Crystal, Symmetry, Case, Functional, Mean isomer shift against CaSnO3 or SnO2 [mm/s]
monoclinic Sn6EuNa8, "P2_1/m, monoclinic", Mössbauer hyperfine parameters of 119Sn, r²SCAN, 2.11
orthorhombic SnPd2Ca6, "Immm, orthorhombic", Mössbauer hyperfine parameters of 119Sn, r²SCAN, 1.92
orthorhombic Sn3Pt3CeLa2, "Amm2, orthorhombic", Mössbauer hyperfine parameters of 119Sn, r²SCAN, 1.83
trigonal Sn2VNb3C2, "P3m1, trigonal", Mössbauer hyperfine parameters of 119Sn, r²SCAN, 1.99